First-principles data

| Compound | Space group | System | Functional | Remark | Result | expt. |
|---|---|---|---|---|---|---|
| Zr4MoC4 | I4/m, No. 87 | - | GGA-PBEsol | - | volume per atom 13.3 Å³ per atom | - |
| KCrS2O8 | P-3, No. 147 | - | MACE-MPA-0 (machine-learned potential) | - | lowest optical phonon frequency at Γ (imaginary shown as negative) 76.20 1/cm | - |
| Ba3NiO4 | R-3c, No. 167 | +2% uniaxial strain along [0001], other dimensions held | HSE | - | theoretical band-gap energy 3.50 eV | - |
| C18H10O2 | P21/c | - | rVV10 | - | theoretical band-gap energy 2.62 eV | - |
| GeS | P2_1/m, No. 11 | - | r2SCAN+rVV10 | doubtful: two programs disagree under rev-vdW-DF2 | bulk modulus B_0 28 GPa | GeS (alpha-SnS type, Pnma): bulk modulus 40.7 GPa |
| Ti4MnSe8 | R-3m | - | PBEsol+DMFT | - | largest long-lived d-shell local moment in the paramagnetic state 4.278 μB; largest instantaneous d-shell magnetic moment 4.343 μB | - |
| AuInGeS4 | I-4, No. 82 | - | MACE-MPA-0+D3(BJ) (machine-learned potential) | - | volume per atom 23.5 Å³ per atom | - |
| Pt2Cu3 | R-3m, No. 166 | - | EAM (force field) | - | bulk modulus B_0 156 GPa | - |
| lime (CaO) | - | - | rev-vdW-DF2 | - | strong-absorption onset (α = 10 μm⁻¹) 4.199 eV; R(589 nm) 11.61 %; optical constant n at 589 nm 2.034; extinction coefficient k at 589 nm 0.000; optical constant n at 193 nm 2.177; extinction coefficient k at 193 nm 0.755 | refractive index 1.837 (cubic, 293 K) |
| InAl5As3Bi3 | P3m1, No. 156 | on the lattice of InAl5As3Sb3 | SOGGA11-X | - | theoretical band-gap energy 1.90 eV | - |
| Rb2CuMnCl6 | P-3m1, No. 164 | - | r²SCAN | doubtful | near-Fermi-level density of states (DOS, window half-width ≈ 0.2 eV) 0.742 states/eV per atom; spin polarization near the Fermi level -24.09 % | - |
| K2InBiCl6 | R3, No. 146 | - | MACE-MPA-0 (machine-learned potential) | - | elastic stiffness constant C44 7.41 GPa; ν (Hill average) 0.356; longitudinal wave velocity of the polycrystalline aggregate 2.816 km/s; S-wave velocity of the polycrystalline material 1.332 km/s; θ_D from elastic constants 135.0 K | - |
| CoPtPdCu | F-43m, No. 216 | - | MACE-MPA-0 (machine-learned potential) | without LO-TO splitting | top zone-centre optical mode 187 1/cm | - |
| V2CoPd9 | P4/mmm, No. 123 | - | GGA-PBEsol | - | near-Fermi-level density of states (DOS, window half-width ≈ 0.4 eV) 1.228 states/eV per atom; spin polarization near the Fermi level 0.86 %; largest local spin magnetic moment μ_spin 2.055 μB | - |
| MoCr2Ge | Ama2, No. 40 | - | MACE-MPA-0 (machine-learned potential) | without LO-TO splitting | top zone-centre optical mode 245 1/cm | - |
| RuPt | P4/mmm, No. 123 | +1.12% shear strain between [001] and [100] | HSE | - | near-Fermi-level density of states (DOS, window half-width ≈ 0.2 eV) 0.895 states/eV per atom; mean carrier speed at the Fermi energy 7.432 10⁵ m/s; energy relative to the unstrained structure 1.230 meV per atom; shearing stress (τ) 2.494 GPa | - |